Computed values

At the r²SCAN+rVV10 level, the band of the bend of OH bonded to Ga and In (mixed with the bend of NH bonded to C and Si; the lower in wavenumber of 2 such; one mode per cell) at the reacting site before the step O-SiH2(NHtBu)* + H2O → O-SiH2(OH)* + tBuNH2 (earlier: SiH2(NHtBu)2 binds at O-H and loses NHtBu as tBuNH2) on amorphous InGaZnO4 slab bearing 6.9 OH per square nanometer of surface (1.2 nm² surface cell) (remark: one small patch, and a learned potential made the glass) shows a relative contribution of the named vibration to the band of 48 %.
At the ωB97X-D3(BJ) level, the transition state of the gas-phase protolysis Ni(CH2CHCH2)Cp + HN(CH3)2 → Ni(N(CH3)2)Cp + CH3CHCH2 (S = 0 pathway) shows a d(H–C) of the forming bond of 1.30 Å and a Mayer bond order of the developing hydrogen–carbon bond of 0.68.
At the PBEsol on r²SCAN geometries level, an extra Ta atom in hydrogenated amorphous silicon nitride (SiN:H) with 20% H (charge +3, Fermi level at mid-gap, mean over cells' lowest sites) (remark: not checked against measurements; the glass is a bond-switching model; the glass settled further in some cells; this method may prefer other sites) shows a solution energy relative to bulk Ta of 4.63 eV and a solution energy (atomic Ta reference) of -4.30 eV.
At the r²SCAN with semicore states level, an O atom (bonded to 1 In and 3 Zn at 2.02 to 2.23 Å) in amorphous InZnO_x (In/Zn = 1/5) (defect-free, melt-quenched sample 3) (remark: such values missed their lab check; a learned potential made the glass) shows a ¹⁷O NMR quadrupolar coupling parameter C_Q of 2.62 MHz.